First-principles data

GGA-PBEsol predicts that PdNa$_{2}$H$_{4}$ in I4/mmm has a logarithmic average phonon frequency ω$_{log}$ of 68.2 meV, a λ$_{L}$ (clean limit) of 49 nm, an intrinsic coherence length ξ$_{0}$ of 8817 nm and a λ × mean-squared phonon energy of 3534 meV².